When RhLiZnGa (Pm) (uniaxial strain ∥ [001]: +2.25%, transverse dimensions constant) is calculated with DFT-PBEsol, the density of states within about 0.2 eV of the Fermi energy is 0.288 states/eV per atom, the energy relative to the unstrained structure is 3.199 meV per atom and the tension-positive uniaxial stress is 3.559 GPa.

We ran DFT (LDA) on Hf2Zr2O (P4/mmm) and found that its density of states within about 0.2 eV of the Fermi energy is 0.770 states/eV per atom, its G_H is 77.12 GPa, its Young's modulus (Voigt–Reuss–Hill average) is 198.4 GPa, its C11 is 241.0 GPa, its C12 is 104.3 GPa and its C13 is 115.8 GPa.

We ran DFT-r2SCAN on NbC (P-6m2) (-1.6% [0001] uniaxial strain) and found that its density of states within about 0.2 eV of the Fermi energy is 0.779 states/eV per atom, its average v_F is 3.684 10⁵ m/s, its energy relative to the unstrained structure is 6.042 meV per atom and its tension-positive uniaxial stress is -10.71 GPa.

When Bi2RuAlO6 (R-3) is calculated with DFT (LDA), the density of states within about 0.2 eV of the Fermi energy is 0.503 states/eV per atom, the spin polarization near E_F is -73.19 % and the max. atomic spin moment m_s is 0.633 Bohr magnetons.

We ran HSE03 on La3Ru2Si3 (C2/m) (on the lattice of La3Ru2Ge3) and found that its density of states within about 0.2 eV of the Fermi energy is 0.311 states/eV per atom.

When MgPb3SnSe5 (R3m) (on the lattice of MgPb3SnS5) is calculated with DFT-PBEsol, the density of states within about 0.2 eV of the Fermi energy is 0.037 states/eV per atom.

We ran DFT-r2SCAN on Hf2NbGa2 (P4/mbm) (in the unit cell of Ta2NbGa2) and found that its density of states within about 0.2 eV of the Fermi energy is 0.705 states/eV per atom, its G_H is 117.1 GPa, its Young's modulus (Voigt–Reuss–Hill average) is 296.7 GPa, its C11 is 363.4 GPa, its C12 is 136.6 GPa and its C13 is 157.4 GPa.

When BaYCu2Ga2 (P-3m1) is calculated with DFT-r2SCAN, the density of states within about 0.2 eV of the Fermi energy is 0.629 states/eV per atom.

We ran vdW-DF-C09 on Hf2CoAl3 (Cmmm) and found that its density of states within about 0.2 eV of the Fermi energy is 0.739 states/eV per atom.

We ran DFT-PBEsol on ScTe (P63/mmc) (+2% biaxial strain in the (0001) plane, other dimensions held) and found that its density of states within about 0.2 eV of the Fermi energy is 0.584 states/eV per atom, its energy relative to the unstrained structure is 8.467 meV per atom and its avg. in-plane stress (+ = tension) is 2.727 GPa.

When PdNi6 (C2/m) is calculated with DFT-PBEsol, the density of states within about 0.2 eV of the Fermi energy is 1.654 states/eV per atom, the spin polarization near E_F is -79.73 % and the max. atomic spin moment m_s is 0.727 Bohr magnetons.

When V3Ru2 (P4/mmm) (under biaxial strain of +2% in the (110) plane) is calculated with DFT-r2SCAN, the density of states within about 0.2 eV of the Fermi energy is 1.107 states/eV per atom and the avg. in-plane stress (+ = tension) is 7.117 GPa.